First-principles data

With CCSD(T)//ωB97X-D3(BJ), we obtain for the gas-phase dissociative ionization e⁻ + AcOEt → CH3CH2OCO⁺ + CH3 + 2 e⁻ (parent molecule: ethyl acetate) a reaction threshold energy from thermochemistry at 0 K of 11.00 eV. With a collision-limit estimate on ωB97M(2)//PBE0-D3(BJ), we obtain for the gas-phase reaction TaF3Cl2 → TaF2Cl2 + F (remark: not checked against measurements) a log₁₀ of the upper-bound high-pressure-limit rate coefficient in s⁻¹ at 200 °C of -43.2, a log₁₀ of the upper-bound high-pressure-limit rate coefficient in s⁻¹ at 300 °C of -32.6 and a log₁₀ of the upper-bound high-pressure-limit rate coefficient in s⁻¹ at 400 °C of -25.2. Calculations on S$_{\mathrm{O}}$ in bixbyite In$_{2}$O$_{3}$ (net spin 0 μB at charge +6 and 1 μB at charge +5) with HSE06 (remark: it has rearranged away from the named sites; the same atoms are lower as another defect; a lower electronic state was found; one charge is never the lowest (negative U); an unsure charge correction; one vibration describes it poorly; the host also self-traps holes; from an extrapolated curve; such barriers missed their lab check, and real ones can be far lower) yield a Marcus-theory energy barrier to hole capture, initial charge +5 of 0.15 eV. With r²SCAN+rVV10, we obtain for a substrate-free HfO$_{2}$ film with a thickness of 8 cation layers, cut parallel to the (101) plane of the polar Pca21 crystal (polar axis c, with 1 H2O taken up on each face per 36 Å² cell) (remark: not checked against measurements; it may have no barrier to the lower form; only metastable) a ⟨q$_{Bader}$⟩ of cations in cation layer 1 (numbered from the surface that P points to) of 2.62 e, a ⟨q$_{Bader}$⟩ of cations in cation layer 2 (numbered from the surface that P points to) of 2.65 e, a ⟨q$_{Bader}$⟩ of cations in cation layer 3 (numbered from the surface that P points to) of 2.66 e, a ⟨q$_{Bader}$⟩ of cations in cation layer 4 (numbered from the surface that P points to) of 2.66 e, a ⟨q$_{Bader}$⟩ of cations in cation layer 5 (numbered from the surface that P points to) of 2.66 e and a ⟨q$_{Bader}$⟩ of cations in cation layer 6 (numbered from the surface that P points to) of 2.67 e. Calculations on Cl$_{\mathrm{As}}$ in zinc-blende GaAs (#216) (charge +1, spin 1/2, about C3v symmetry, nucleus: As with 4 Ga at 2.44 to 2.46 Å, 2.46 Å from the atom with the most spin, mean of 3 alike) with DD-PBE0 on HSE06 geometries (remark: this charge is never the stable one) yield an arsenic-75 quadrupolar coupling constant C$_{Q}$ of -11.8 MHz and a ∫(ρ↑ − ρ↓) dV over the atom's Voronoi cell of 0.054 electrons. Calculations on gaseous Fe(O2CH) (name: (formato)iron) with ωB97M-V//ωB97X-D3(BJ) (remark: a ground state's spin is unsure) yield a Fe 4s character of the vertically ionized orbital of 76 %, an O 2p character of the vertically ionized orbital of 8 %, a residual weight of the vertically ionized orbital after projecting out the occupied free-atom shells of 13 % and an RMS radius of the orbital vacated by vertical ionization of 1.8 Å. With optB88-vdW on rev-vdW-DF2 geometries, we obtain for an ordered monolayer of the carboxylic acid C3H6O2 (R-COOH → RCOO* + H*, R = ethyl, H* on a surface anion) on bare Cu2O(111) (remark: not checked against measurements; a non-stoichiometric surface may be more stable; a small difference, which magnifies errors; at one density or more, not every molecule is bonded to the surface; at one density or more, protons moved, so the layer isn't quite the equation's product; at one density or more, includes a rearrangement of the surface) a ΔE$_{rxn}$ per additional molecule for a coverage change from 3.23 to 4.84 nm⁻² (exothermic if negative) of -1.2 eV. Calculations on an In atom (neighbours O at 2.09, 2.16, 2.18, 2.22, 2.24 and 2.35 Å; nearest metal Zn at 3.05 Å; 4.38 Å from the defect) at an O vacancy (charge +1; the missing O was bonded to 3 In; nearest metals In at 2.0 Å, In at 2.3 Å, In at 2.4 Å, Ga at 3.3 Å and Ga at 3.7 Å) in low-density a-InGaZnO$_{4}$ (ρ = 4.75 g/cm³) with LAK on r²SCAN geometries (remark: a learned potential made the glass; this form is never the stable one in HSE06) yield a s contribution to the local spin moment in the PAW sphere of 0.001 electrons, a p-projected spin density integrated over the atomic PAW sphere of -0.001 electrons and a d-orbital spin population in the atom's PAW sphere of 0.000 electrons.